Q: What does r2SCAN shifted to the HSE06 gap give for Ba2Ti6O11N2 (space group C2/m)?
A: The lowest photon energy with direct absorption coefficient α_dir ≥ 1 μm⁻¹ is 2.93 eV, the computed absorption onset relative to the band gap is 0.02 eV, the lowest photon energy with direct absorption coefficient α_dir ≥ 10 μm⁻¹ is 3.65 eV, the α_direct at λ = 589 nm is 0.00 per μm and the η_max of an ideal 0.5 μm thick solar cell (direct transitions only) is 5.3 %.

Task: estimate the r2SCAN meta-GGA result for ZnGa2Al4 (space group P21/m).
Answer: mean atoms-in-molecules (AIM) basin volume for Zn 17.9 Å3, mean atoms-in-molecules (AIM) basin volume for Ga 20.0 Å3 and mean atoms-in-molecules (AIM) basin volume for Al 14.9 Å3